When reacted NF3 (split into NO (with O from the slab, with no bond to the surface) and 3 × F (on Hf)) on bare monoclinic-phase HfO2 (-111) substrate (at a coverage of 0.76/nm²) is calculated with r²SCAN on r²SCAN+rVV10 geometries (remark: other products may be lower), the vacuum level (VL) shift due to the adsorbate, referenced to the adsorbate-free surface is -0.18 eV.

When the adsorbed product of the step O-SiH(NMe2)2* + H2O → O-SiH(NMe2)(OH)* + HNMe2 (earlier: SiH(NMe2)3 binds at O-H and loses NMe2 as HNMe2) on a-SiO2 functionalized with OH at 4.1 groups/nm² (at a coverage of 0.69/nm²) is calculated with r²SCAN on r²SCAN+rVV10 geometries (remark: one small patch, and a learned potential made the glass; the surface is metastable, as it has a lower form; the product may have lower forms), the vacuum level (VL) shift due to the adsorbate, referenced to the adsorbate-free surface is -0.31 eV.

We ran r²SCAN on r²SCAN+rVV10 geometries on reacted Si2Cl6 (split into Cl4Si2 (on O and Zr) and 2 × Cl (on Zr)) on bare monoclinic-phase ZrO2 (-111) substrate (at a coverage of 0.75/nm²) (remark: other products may be lower) and found that its vacuum level (VL) shift due to the adsorbate, referenced to the adsorbate-free surface is 0.26 eV.

We ran r²SCAN on r²SCAN+rVV10 geometries on reacted H2O2 (split into H2O (with no bond to the surface) and O (on Si)) on CH3–Si(111) with 100% coverage of the atop sites (at a coverage of 0.87/nm²) (remark: other products may be lower) and found that its vacuum level (VL) shift due to the adsorbate, referenced to the adsorbate-free surface is 0.13 eV.

When intact adsorbed H2O on bare amorphous InGaZnO4 substrate (at a coverage of 0.86/nm²) is calculated with r²SCAN on r²SCAN+rVV10 geometries (remark: one small patch, and a learned potential made the glass; at best metastable, as a reacted form is lower), the vacuum level (VL) shift due to the adsorbate, referenced to the adsorbate-free surface is -0.62 eV.

We ran r²SCAN on r²SCAN+rVV10 geometries on reacted SiH2 (split into Si (on O) and 2 × H (on Al)) on bare α-Al2O3(0001) (coverage 0.73 per nm²) (remark: other products may be lower) and found that its vacuum level (VL) shift due to the adsorbate, referenced to the adsorbate-free surface is 1.13 eV.

We ran r²SCAN on r²SCAN+rVV10 geometries on the adsorbed product of the step S-H* + HfCl4 → S-HfCl3* + HCl on zinc-blende ZnS(110), with one H2S for each top Zn, a third of them split into SH and H (at a coverage of 0.82/nm²) (remark: the surface is metastable, as it has a lower form; the product may have lower forms) and found that its vacuum level (VL) shift due to the adsorbate, referenced to the adsorbate-free surface is 0.69 eV.

When intact adsorbed H2O on pristine MgO (100) facet (at a coverage of 0.71/nm²) is calculated with r²SCAN on r²SCAN+rVV10 geometries, the vacuum level (VL) shift due to the adsorbate, referenced to the adsorbate-free surface is 0.07 eV.

When reacted InMe3 (split into C2H6In (on O) and CH3 (on Zn)) on (0001) face of wurtzite-structure ZnO after hydroxylation, carrying 5.6 OH bridges per nm² (at a coverage of 0.92/nm²) is calculated with r²SCAN on r²SCAN+rVV10 geometries (remark: the slab has an unscreened polarization field; other products may be lower), the vacuum level (VL) shift due to the adsorbate, referenced to the adsorbate-free surface is 1.37 eV.

When intact adsorbed NH3 on amorphous Si3N4 with 4.3 NH2 and 4.3 NH per nm² (coverage 0.86 per nm²) is calculated with r²SCAN on r²SCAN+rVV10 geometries (remark: one small patch, and a learned potential made the glass; the surface is metastable, as it has a lower form), the vacuum level (VL) shift due to the adsorbate, referenced to the adsorbate-free surface is -0.37 eV.

We ran r²SCAN on r²SCAN+rVV10 geometries on intact adsorbed acetic acid on pristine GaN (10-10) facet (at a coverage of 1.01/nm²) (remark: at best metastable, as a reacted form is lower) and found that its vacuum level (VL) shift due to the adsorbate, referenced to the adsorbate-free surface is 0.59 eV.

When reacted HCl (split into Cl (on Cu) and H (on O)) on pristine Cu2O (111) facet (at a coverage of 0.81/nm²) is calculated with r²SCAN on r²SCAN+rVV10 geometries (remark: another termination may be more stable; the surface is metastable, as it has a lower form; includes a rearrangement of the slab; other products may be lower), the vacuum level (VL) shift due to the adsorbate, referenced to the adsorbate-free surface is 0.09 eV.

When the adsorbed product of the step Ge-H* + Hf(NMe2)4 → Ge-Hf(NMe2)3* + HNMe2 on Ge(100)-(2×1), with one H on each dimer atom (coverage 0.78 per nm²) is calculated with r²SCAN on r²SCAN+rVV10 geometries (remark: the product may have lower forms), the vacuum level (VL) shift due to the adsorbate, referenced to the adsorbate-free surface is -0.86 eV.

We ran r²SCAN on r²SCAN+rVV10 geometries on reacted CO (inserted into a surface Ge-Si bond) on dimerized (100) surface of Si0.5Ge0.5 with (2×1) periodicity and one hydrogen atom adsorbed on each dimer atom (at a coverage of 0.82/nm²) (remark: one random arrangement of the alloy; other products may be lower) and found that its vacuum level (VL) shift due to the adsorbate, referenced to the adsorbate-free surface is 0.41 eV.